Calculated properties

## V2S5 (P2/m), at 1.5 GPa
LDA results
total magnetic moment per atom: 0.11 μ_B/atom

## Pb2LaTaO6 (Pmm2)
PBEsol results
lattice parameter along the a axis: 3.951 angstrom
b: 7.963 angstrom
c: 5.450 angstrom
ρ: 8.039 g/cm^3
mean nearest-neighbour distance: 2.080 angstrom

## Sn₂CdMgO₆ (R3), (101̄0) biaxial strain, ε = +0.75%
HSE06@PBE results
calculated smallest valence-to-conduction band gap at the same k-point: 3.372 eV

## CuPt-ordered GaInSb₂ (R3m), (0001) biaxial strain, ε = +1.5%
PBEsol results
mean atomic volume: 32.3 Å^3/atom

## Cr₂RbKO₃ (R3̄m), under an applied pressure of 3 GPa
PBEsol+U results
N(E) within ~0.2 eV of E_F: 0.420 states/eV per atom
spin polarisation of the electronic states near the Fermi level: 68.37 %
maximum atom-resolved spin moment: 3.368 μ_B

## SrTi2HfO6 (R32)
PBE results
N(E) within ~0.2 eV of E_F: 0.391 states/eV per atom
spin polarisation of the electronic states near the Fermi level: 53.29 %
maximum atom-resolved spin moment: 0.487 μ_B

## Mg₂Sb₂O₇ (C2/m)
SevenNet-0 (machine-learned potential) results
formation energy per atom: -1.85 eV per atom

## ZrGe₂SiO₈ (C2), (001) biaxial strain, ε = +3%
PBEsol results
mean atomic volume: 18.0 Å^3/atom